Calculated properties

When CsNaH₂ in R3m is calculated with HSE, the volume is 22.2 Å³ per atom. When Sc₂Pd₂AgAu in Amm2 is calculated with r2SCAN-L, the volume is 17.9 Å³ per atom. When CdTlPSe in R3m is calculated with WC, the volume is 28.1 Å³ per atom. When Ca₃Se₂Te in P3̄m1 (external pressure of 1 GPa) is calculated with r²SCAN, the volume is 27.7 Å³ per atom.